Computed values

We ran HSE06 + transition-state theory with a kT/h prefactor on a dangling bond of N3≡Ga• type near the Si₃N₄ interface with both polar faces of Al₀.₂₅Ga₀.₇₅N (0.6 Å into the Al0.25Ga0.75N from interface 1, the metal face, (0001), of Al0.25Ga0.75N against Si3N4, total charge 0, reaction: Ga-H + H′2 → Ga-H′ + HH′) (remark: one path at one site in one model; the bonds that change differ from those named; not checked against measurements) and found that its log10(kf/s⁻¹) with zero-point energy correction at 125 °C is 1.2, its log10(kf/s⁻¹) with zero-point energy correction at 400 °C is 6.2, its log10(k_reverse [s⁻¹]) at 125 °C, incl. ZPE is 1.2 and its log10(k_reverse [s⁻¹]) at 400 °C, incl. ZPE is 6.2.

We ran a collision-limit estimate on PBE0-D3(BJ) with Lindemann falloff on the gas-phase reaction CH2F2 → CHF2 + H (remark: not checked against measurements) and found that its log₁₀ kub (s⁻¹), upper bound at T = 300 °C and p(N₂) = 100 Pa is -23.2.